Simulation summary

Compound	Space group	System	Method	Remark	Result	experiment
Ti2WCuAl8	Amm2	Ga substituting for Al (next to 8 Al, 1 Cu, 2 Ti and 1 W), 1 in 24	HSE06	-	density of states within about 0.4 eV of the Fermi energy 0.318 states/eV per atom	-
BaCoAuP	P4/nmm	(100) surface, 7.6 Å film	LDA	doubtful: it includes the strain energy of another functional's geometry	surface formation energy 1.07 J/m²	-
K<sub>2</sub>NaIrH<sub>6</sub>	Fm-3m, No. 225	(110) surface, film thickness 8.5 Å	SevenNet-l3i5 (machine-learned potential)	-	surface formation energy 0.26 J/m²	-
ScRhAs	P-62m	(10-10) surface, 22.7 Å film	MS0	-	work function φ 3.48 eV	-
Ta<sub>2</sub>MoFe	Fm-3m, No. 225	-	MGGAC	-	density of states within about 0.2 eV of the Fermi energy 0.302 states/eV per atom	-
Ta5V4Mo	Cm	-	MACE-MPA-0 (machine-learned potential)	-	bulk modulus B<sub>0</sub> 198 GPa	-
wurtzite indium arsenide	-	tantalum-on-indium substitution, doped with 4.17% tantalum	GGA-PBEsol	doubtful: the moment doesn't fit the electron count, so bands are partly filled on this k-mesh	net magnetic moment of the simulation cell (spin only) 1.75 μB; largest on-site spin moment 0.768 μB	-
Ca2CdI6	P-31m	sheet, 2 layers	rVV10	doubtful	m<sub>e</sub>* 0.46 m₀	-
Hf5Ru4Co	P4/mmm	(101) surface, 9.4 Å film	HISS	-	density of states within about 0.2 eV of the Fermi energy 0.203 states/eV per atom	-
Ca<sub>2</sub>Pt<sub>3</sub>InGa<sub>4</sub>	P-4m2, No. 115	neutral platinum antisite on the gallium site (site 1 of 3), 30-atom host supercell, chemical potentials taken from the elemental phases	HSE06	doubtful: it includes the strain energy of another functional's geometry	formation energy 0.73 eV	-
AgCdInS<sub>3</sub>	Cm, No. 8	-	EV93	-	m<sub>e</sub>* 0.17 m₀	-
Sc<sub>2</sub>TaNbO<sub>8</sub>	C2, No. 5	neutral oxygen vacancy defect (site 2 of 4), 24-atom host supercell, chemical potentials taken from the elemental phases	r²SCAN+D3(BJ)-ATM	-	formation energy 6.06 eV	-
Co2Al5	P63/mmc	Sn substituting for Co (12-fold site), 1 in 8	GGA-PBEsol	-	ΔE<sub>sub</sub> 3.98 eV	-
Hf<sub>4</sub>RhPd<sub>3</sub>	Pm, No. 6	zinc-on-palladium substitution (site 2 of 3), 1 out of 12	MS-PBEl	-	density of states within about 0.4 eV of the Fermi energy 0.738 states/eV per atom	-
dimolybdenum carbide	Pnnm, No. 58	(010) surface, film thickness 10.4 Å	r²SCAN+SOC	-	work function φ 3.74 eV	Mo2C (phase not stated): work function 4.74 eV
FePt<sub>2</sub>	I4/mmm, No. 139	(001) surface, film thickness 5.7 Å	r²SCAN	-	work function φ 5.11 eV	-
NbWPd<sub>2</sub>Si<sub>2</sub>	P2<sub>1</sub>/m, No. 11	(010) surface, film thickness 5.5 Å	GGA-PBEsol	-	surface formation energy 2.49 J/m²	-
HfZrSn<sub>2</sub>Se<sub>8</sub>	P3m1, No. 156	phosphorus-on-selenium substitution (site 7 of 8), 1 out of 32	HSE06+D3(BJ)	doubtful: it includes the strain energy of another functional's geometry	ΔE<sub>sub</sub> 2.44 eV	-
Nb<sub>8</sub>Fe<sub>2</sub>PdSb<sub>4</sub>	C2, No. 5	hafnium-on-niobium substitution, 1 out of 16	mTASK	-	density of states within about 0.4 eV of the Fermi energy 0.617 states/eV per atom	-
V<sub>9</sub>Te<sub>8</sub>	P1, No. 1	-	r²SCAN	-	density of states within about 0.4 eV of the Fermi energy 0.612 states/eV per atom	-
dimolybdenum phosphide	I4/mcm, No. 140	-	r²SCAN	-	lattice constant a 5.754 Å; cell parameter along the c axis 5.065 Å; density ρ 8.829 g/cc; average nearest-neighbor distance 2.495 Å; mean P–neighbor distance (10 nearest neighbors) 2.503 Å	-
K2PbHgCl6	R3	Ba substituting for K (site 2 of 2), 1 in 6	LDA	-	net magnetic moment of the simulation cell (spin only) 0.960 μB; largest on-site spin moment 0.404 μB	-
La4Ir2Rh	C2/m	-	GGA-PBEsol	-	Debye characteristic temperature from elastic data 167.2 K	-
L10 FeNi	-	(110) surface, film thickness 7.0 Å	mBEEF	doubtful: it includes the strain energy of another functional's geometry	surface formation energy 2.39 J/m²	-